DFT results

Calculations on HoPt2Cu2In (space group P-4m2) with the learned potential PET-OMat, at its own relaxed structure and not DFT's yield a volume of the structure optimised with an ML potential alone of 17.14 Å³/atom, a ΔEf (MLIP-only relaxation) of -0.581 eV/atom and a MLIP E_hull (MLIP-relaxed structure) of 67 meV atom⁻¹.
Calculations on I5PtRhS (space group P1, no. 1) with the learned potential PET-MAD, at its own relaxed structure and not DFT's yield a volume of the structure optimised with an ML potential alone of 32.67 Å³/atom, a ΔEf (MLIP-only relaxation) of -0.227 eV/atom and a MLIP E_hull (MLIP-relaxed structure) of 99 meV atom⁻¹.
Calculations on FeINaO6 (space group P312, no. 149) with a learned potential, which relaxed it where DFT didn't yield a volume of the structure optimised with an ML potential alone of 12.13 Å³/atom, a ΔEf (MLIP-only relaxation) of -0.983 eV/atom and a MLIP E_hull (MLIP-relaxed structure) of 75 meV atom⁻¹.
Calculations on Bi2Li8O7 (space group P2, no. 3) with a learned potential, which relaxed it where DFT didn't yield a volume of the structure optimised with an ML potential alone of 12.24 Å³/atom, a ΔEf (MLIP-only relaxation) of -1.767 eV/atom and a MLIP E_hull (MLIP-relaxed structure) of 105 meV atom⁻¹.